Calculated properties

[rev-vdW-DF2] MoNbS2Se2 (P3m1): density of states N(E) averaged over approximately E_F ± 0.4 eV = 0.408 states/eV per atom
[LDA] L12 InAg3, Ru_Ag defect, 1 in 24: density of states N(E) averaged over approximately E_F ± 0.4 eV = 0.373 states/eV per atom
[r²SCAN+D3(BJ)] 4Ha-niobium diselenide, Sn_Nb defect (site 1 of 3), 1 in 16 (remark: doubtful: the cells may differ in a second way, such as a distortion that only some of them made, so their differences needn't come from the stated change): density of states N(E) averaged over approximately E_F ± 0.4 eV = 0.630 states/eV per atom
[vdW-DF2] Pt4Ag (R-3m): density of states N(E) averaged over approximately E_F ± 0.4 eV = 1.213 states/eV per atom
[r²SCAN+rVV10] Ni12Zr2Si7 (P-3), Ga_Si defect (6-fold site), 1 in 14 (remark: doubtful: the average over energy may be far from the value at the Fermi level itself, and can even change the other way): density of states N(E) averaged over approximately E_F ± 0.4 eV = 0.493 states/eV per atom
[HISS] E-phase NiTiSi, neutral Ni_Ti defect, 24-atom cell: density of states N(E) averaged over approximately E_F ± 0.4 eV = 0.346 states/eV per atom
[HISS] Ga5ZnY (P4/mmm), In_Ga defect (11-fold site), 1 in 20: density of states N(E) averaged over approximately E_F ± 0.4 eV = 0.283 states/eV per atom
[GGA-PBEsol] Sc8HfGe3N3 (P1), close pair: density of states N(E) averaged over approximately E_F ± 0.4 eV = 0.657 states/eV per atom
[GGA-PBEsol] Ni3PtCo (I4mm), neutral Co_Ni defect (next to 4 Co and 8 Ni), 25-atom cell: density of states N(E) averaged over approximately E_F ± 0.4 eV = 1.336 states/eV per atom, degree of spin polarisation around E_F = -54.07 %, net spin magnetization integrated over the cell = 20.26 Bohr magnetons, largest atomic spin magnetic moment = 1.803 Bohr magnetons
[r²SCAN+D3(BJ)-ATM] Al3MoSc2 (R-3m), Hf_Sc defect, 1 in 16: density of states N(E) averaged over approximately E_F ± 0.4 eV = 0.661 states/eV per atom
[GGA-PBEsol] Pd7NiY2P4 (P-1), close pair: density of states N(E) averaged over approximately E_F ± 0.4 eV = 0.439 states/eV per atom, E_int of the pair (< 0 for attraction) = -0.038 eV
[r²SCAN] Pd2Ca2Si (Fdd2), neutral Pd_Ca defect, 30-atom cell: density of states N(E) averaged over approximately E_F ± 0.4 eV = 0.322 states/eV per atom